Calculated properties

H-covered Si(110), neutral Sn atom on Si's site, 1.25 nm² cell by r²SCAN+rVV10 -> Hirshfeld charge of the Sn atom (in the top atomic layer) 0.16 e, Hirshfeld charge of the Sn atom (in the second atomic layer) 0.09 e, Hirshfeld charge of the Sn atom (in the third atomic layer) 0.08 e, Hirshfeld charge of the Sn atom (in the fourth atomic layer) 0.08 e, Hirshfeld charge of the Sn atom (in the sixth atomic layer) 0.08 e